{"compound": "Si-terminated C54 TiSi2(010) with one adsorbed H atom per cell", "system": "cut with its top layer 0.72 Å above the next (Ti) layer, 163 Å² surface cell, with a the shortest axis and c the longest", "method": "LAK + Boltzmann transport", "remark": "the same calculation in r2SCAN missed its lab check on pure metals; the bare face reconstructs in this cell", "diffusivity of surface scattering, 1 - p (0 if perfectly specular)": 0.550, "dρ/d(1/t) per surface in the thick-film limit, averaged over transport directions [μΩ cm nm]": 10.65, "(ρ − ρ_bulk)·d per surface of a thick film, current parallel to [100] [μΩ cm nm]": 7.27, "(ρ − ρ_bulk)·d per surface of a thick film, current parallel to [001] [μΩ cm nm]": 14.24, "diffuse scattering cross section per defect [Å²]": 17.0, "rise in ρd above the clean-surface value, normalised to one defect per nm² [μΩ cm nm]": 3.28}
{"compound": "fcc Cu(111) with one adsorbed F atom per cell", "system": "89 Å² surface cell", "method": "PBEsol + Boltzmann transport", "remark": "the same calculation in r2SCAN missed its lab check", "diffusivity of surface scattering, 1 - p (0 if perfectly specular)": 0.312, "dρ/d(1/t) per surface in the thick-film limit [μΩ cm nm]": 3.60, "diffuse scattering cross section per defect [Å²]": 9.9, "rise in ρd above the clean-surface value, normalised to one defect per nm² [μΩ cm nm]": 1.14}
{"compound": "fcc Ir(100) with one adsorbed Cl atom per cell", "system": "118 Å² surface cell", "method": "r2SCAN + Boltzmann transport", "remark": "this method missed its lab check", "diffusivity of surface scattering, 1 - p (0 if perfectly specular)": 0.412, "dρ/d(1/t) per surface in the thick-film limit [μΩ cm nm]": 3.06, "diffuse scattering cross section per defect [Å²]": 17.2, "rise in ρd above the clean-surface value, normalised to one defect per nm² [μΩ cm nm]": 1.28}
{"compound": "fcc Rh(100) with a single Si adatom per supercell", "system": "116 Å² surface cell", "method": "PBEsol + Boltzmann transport", "remark": "the same calculation in r2SCAN missed its lab check", "diffusivity of surface scattering, 1 - p (0 if perfectly specular)": 0.503, "dρ/d(1/t) per surface in the thick-film limit [μΩ cm nm]": 3.37, "diffuse scattering cross section per defect [Å²]": 14.2, "rise in ρd above the clean-surface value, normalised to one defect per nm² [μΩ cm nm]": 0.95}
{"compound": "hcp Ru(0001) roughened by a two-layer-high mound of about one monolayer of its own atoms", "system": "101 Å² surface cell", "method": "PBEsol + Boltzmann transport", "remark": "the same calculation in r2SCAN missed its lab check", "diffusivity of surface scattering, 1 - p (0 if perfectly specular)": 0.847, "dρ/d(1/t) per surface in the thick-film limit [μΩ cm nm]": 6.09}